Crystal	Space group	Theory	Remark	Highest phonon wavenumber at q = 0 (without LO–TO splitting) [cm-1]
Hf2ZrSnO8	P-42m	SevenNet-0 (machine-learned potential)	without LO-TO splitting	694